Computed values

r2SCAN+U+rVV10 shifted to the HSE06 gap run on CdNi2Cl6 (space group P-31m, trigonal) finished: direct absorption onset at α = 1 μm⁻¹ = 4.61 eV, calculated absorption onset relative to the band gap = 0.13 eV, direct absorption onset at α = 10 μm⁻¹ = 4.84 eV, direct-transition absorption coefficient α(589 nm) = 0.00 per μm, ideal solar cell efficiency for a 0.5 μm thick absorber with direct absorption only = 0.0 %
r2SCAN shifted to the HSE06 gap run on SrBiTaO6 (space group P-31c, trigonal) finished: direct absorption onset at α = 1 μm⁻¹ = 3.30 eV, calculated absorption onset relative to the band gap = 0.20 eV, direct absorption onset at α = 10 μm⁻¹ = 3.84 eV, direct-transition absorption coefficient α(589 nm) = 0.00 per μm, ideal solar cell efficiency for a 0.5 μm thick absorber with direct absorption only = 2.2 %